At the BEEF-vdW level, K-site Sr (9-fold site) in H1 K2 S4 Sb1 Zn1 (P-1) (1 out of 8) shows a substitution energy of -0.1 eV.
According to HSE, Ru substituting for Ir (site 2 of 3) in Y2FeIr4P3 (C222) (1 in 12) has a substitution energy of -0.3 eV.
At the GGA-PBEsol level, Ga-site Al (site 4 of 6) in Ga2 P1 Sb1 (P1) (1 out of 12) shows a substitution energy of -0.2 eV.
According to r2SCAN+D3(BJ)-ATM, O-site F (3-fold site) in Cl4 H2 O2 Rb2 Se1 (Cmc21) (1 out of 8) (remark: doubtful: it includes the strain energy of another functional's geometry) has a substitution energy of -0.1 eV.
According to HSE, Fe substituting for Ni in La2Ni2Ga (P4/mbm) (1 in 12) has a substitution energy of 2.9 eV.
At the PET-MAD-S 1.6 (machine-learned potential) level, S-site P (site 2 of 2) in Pt3 S2 Se2 Te2 (P3m1) (1 out of 8) (remark: doubtful: it includes the strain energy of another functional's geometry) shows a substitution energy of 0.3 eV.
At the r²SCAN level, Nb-site Mo (site 3 of 3) in Nb5 Ta7 (Cmmm) (1 out of 10) shows a substitution energy of -0.3 eV.
According to r²SCAN, At-site Se in At6 Fr2 Th1 (Fm-3m) (1 out of 24) has a substitution energy of 1.9 eV.
According to SevenNet-0 (machine-learned potential), Ru-site In in Ru1 Sn2 (I4/mcm) (1 out of 8) has a substitution energy of 1.7 eV.
According to BEEF-vdW, Sb-site P in B1 O3 Sb1 Sr3 (P63/mmc) (1 out of 6) (remark: doubtful: it includes the strain energy of another functional's geometry) has a substitution energy of 0.1 eV.
At the MACE-MPA-0 (machine-learned potential) level, Ge-site In (3-fold site) in Ca3 Ge4 Pt2 Rh2 (C2/m) (1 out of 12) shows a substitution energy of 0.7 eV.
According to HSE, In-site Sn in Heusler HfAu2In (1 out of 8) (remark: doubtful) has a substitution energy of 0.8 eV.
At the vdW-DF level, W-site Zr in 2H-WTe2 (P63/mmc) (1 out of 8) (remark: doubtful: it includes the strain energy of another functional's geometry) shows a substitution energy of -2.1 eV.
At the PET-OMat-S (machine-learned potential) level, N-site Ni in N2 Pt1 (Pa-3) (1 out of 16) shows a substitution energy of 3.4 eV.
According to HSE, Cu-site Ga in chalcopyrite CuBSe2 (1 out of 8) (remark: doubtful: it includes the strain energy of another functional's geometry) has a substitution energy of 2.8 eV.
At the HSE level, As-site Bi (site 2 of 2) in As2 In7 P2 Sb3 (Cm) (1 out of 6) shows a substitution energy of 0.7 eV.
According to DFT-LDA, Si-site As (10-fold site) in Mo1 Si2 (Pnma) (1 out of 16) has a substitution energy of 0.6 eV.
At the GGA-PBEsol level, Mg-site Li in Ca1 In1 Mg1 Sc1 (F-43m) (1 out of 8) shows a substitution energy of 0.1 eV.
At the rev-vdW-DF2 level, Zn-site Ga (site 3 of 3) in Hg2 S5 Zn3 (Cm) (1 out of 9) (remark: doubtful: it includes the strain energy of another functional's geometry) shows a substitution energy of 0.8 eV.
At the vdW-DF-C09 level, Mg-site Cd in Ag1 Au9 Mg2 (P4/mmm) (1 out of 4) (remark: doubtful: it includes the strain energy of another functional's geometry) shows a substitution energy of 1.0 eV.
At the r2SCAN+SOC level, Nb-site Mo in Fe2 Nb8 Pd1 Sb4 (C2) (1 out of 16) (remark: doubtful: it includes the strain energy of another functional's geometry) shows a substitution energy of 0.7 eV.
According to rVV10, Hf-site Pb (13-fold site) in Hf3 Te2 (I4/mmm) (1 out of 15) has a substitution energy of 1.7 eV.
At the MACE-MPA-0 (machine-learned potential) level, Na substituting for Ca in CaRuO4 (I41/amd) (1 in 6) shows a substitution energy of 3.2 eV.
At the HSE level, Cu-site Cd in Ag1 Al2 Cu2 Pt3 (Pmmm) (1 out of 8) shows a substitution energy of 0.6 eV.